Simulation summary

Formula  Case  Theory  Remark  Result
β-Si3N4(0001) surface with 6.0 NH2/nm² and 6.0 NH/nm²  reaction N-Hf(NH2)(NEtMe)2* + NH3 → N-Hf(NH2)2(NEtMe)* + HNEtMe (co-reactant's ligand exchange; following N-H* + Hf(NEtMe)4 → N-Hf(NEtMe)3* + HNEtMe and then N-Hf(NEtMe)3* + NH3 → N-Hf(NH2)(NEtMe)2* + HNEtMe; the grafted Hf is bonded to one NH and one NH2 of the surface), surface cell area 1.50 nm²  transition-state theory on rev-vdW-DF2//r²SCAN+rVV10  r2SCAN+rVV10 missed its lab check on barriers; the products lie above the transition state  log10 of the rate constant in s⁻¹ from the adsorbed state at 300 °C 6.4; log10 of the rate constant in s⁻¹ from the adsorbed state at 400 °C 7.3
hydroxylated m-HfO2(-111) with terminal and bridging OH coverages of 2.3 and 2.3 nm⁻²  Cl atom (bonded to Al, and to Hf of the surface) of intact adsorbed AlMe2Cl, adsorbate coverage of 0.76 per nm²  HSE06 ΔSCF on r²SCAN+rVV10 geometries  its lab check passed, but had no case like this  EB(Cl 2p3/2) (adsorbate-free surface E_vac = 0, calibrated to one experimental line) 203.74 eV
combined attack by HF(aq) and H3O⁺(aq) on the SiON model cluster Si(NHSiH3)(OSiH3)(OH)-NHSiH3 with rupture of the Si–N bond  reactants plus 3 explicit H2O, preformed etchant complex conc. 1 M, associative mechanism  ωB97M-V/SMD//B3LYP-D4  this method missed its lab check; no saddle was found, so a constrained structure stands in for it  electronic energy of the silicon–nitrogen bond cleavage transition state (TS3) referenced to the infinitely separated reactants -67.9 kJ/mol
bare (110) face of molybdenum  MoO2Br2 adsorbed on a full inhibitor layer of (dimethylamino)trimethylsilane (bound by SiMe3(NMe2) → SiC5H14N* + ½ H2; 2.0 per nm²), 1.54 nm² surface unit cell  r²SCAN+rVV10  not checked against measurements; the inhibitors move aside, over an unknown barrier  adsorption energy of the intact molecule, negative when bound -4.95 eV